We ran r2SCAN on K3P in P63/mmc (+2.4% biaxial strain in the (0001) plane) and found that its strain-induced change in total energy is 4.698 meV per atom and its ⟨σ∥⟩ (tension positive) is 0.887 GPa.
When Hg4ZnS5 in I-4m2 (-0.5% uniaxial strain along [100]) is calculated with r2SCAN, the strain-induced change in total energy is 0.096 meV per atom and the σ_uniaxial (tensile > 0) is -0.250 GPa.
When CdAg2GeSeTe3 in Cm, no. 8 (+2% uniaxial strain along [100], other dimensions held) is calculated with r2SCAN, the strain-induced change in total energy is 2.473 meV per atom and the σ_uniaxial (tensile > 0) is 1.270 GPa.
When TeS2 (tellurium disulfide) in R-3m, no. 166 (+1.2% uniaxial strain along [11-20]) is calculated with rev-vdW-DF2, the strain-induced change in total energy is 0.839 meV per atom and the σ_uniaxial (tensile > 0) is 0.912 GPa.